* In-Ga-Zn oxide (amorphous, 1:3:6 metal atomic ratio), O atom (bonded to 1 In, 1 Ga and 2 Zn; 3.56 Å from the defect) at interstitial H (charge +1; as a hydroxyl; nearest metals Ga at 2.4 Å, Ga at 2.5 Å, Zn at 2.8 Å, In at 3.4 Å and Zn at 3.5 Å): LAK on r²SCAN geometries (remark: such values missed their lab check; a learned potential made the glass; the sign means little, as η is near 1) ¹⁷O QCC (C_Q) -3.02 MHz